At the r²SCAN level, hexagonal Ti4AsN3 (P63/mmc, no. 194) shows a bulk modulus of 237 GPa.
At the r²SCAN level, monoclinic SnHgCu2TeS3 (Cm, no. 8) shows a bulk modulus of 63 GPa.
At the r²SCAN level, monoclinic WBaN3 (P21/c, no. 14) shows a bulk modulus of 66 GPa.
At the r²SCAN level, rhombohedral GaYO3 (R-3, no. 148) shows a bulk modulus of 179 GPa.
According to r²SCAN, cubic K3SbTe3 (P213, no. 198) has a bulk modulus of 12 GPa.
At the r2SCAN+U level, 4H-Mn2SrBaO6 shows a bulk modulus of 134 GPa.
At the GGA-PBEsol level, AuSi (Cmcm) shows a bulk modulus of 64 GPa.
At the r²SCAN level, orthorhombic GaTb3O6 (Cmc21, no. 36) shows a bulk modulus of 154 GPa.
At the r²SCAN level, rhombohedral Cu3YSe3 (R-3, no. 148) shows a bulk modulus of 67 GPa.
According to r²SCAN, trigonal TiHf2N3 (P-3m1, no. 164) has a bulk modulus of 275 GPa.
At the r²SCAN level, rhombohedral Ba2AsBr (R-3m, no. 166) shows a bulk modulus of 27 GPa.
At the r2SCAN+rVV10 level, orthorhombic perovskite InLaO3 shows a bulk modulus of 164 GPa.
At the r²SCAN level, tetragonal Ga2MgSc (P4/mmm, no. 123) shows a bulk modulus of 74 GPa.
According to r2SCAN+rVV10, AlYO3 perovskite has a bulk modulus of 213 GPa. As measured, AlYO3 (Pnma) has a bulk modulus of 192 GPa.
According to r²SCAN, Bi12O16(PO4) (I23) has a bulk modulus of 57 GPa.
At the r2SCAN+U level, monoclinic Mn7Sr7O20 (P2/m, no. 10) shows a bulk modulus of 163 GPa.